Computed values

Formula  Space group  Theory  Result
potassium hafnium sulfide KHfS3  C2/c  r²SCAN+rVV10  potassium electric field gradient (Vzz) -1.28 ×10²¹ V/m²; EFG asymmetry (K) 0.76; absolute value of the nuclear quadrupole coupling constant of potassium 1.87 MHz; highest K NQR frequency 1.02 MHz
Li16Ta2ON8  R-3  r2SCAN meta-GGA  ab-plane effective electron mass 0.79 m0; c-axis electron effective mass 0.97 m0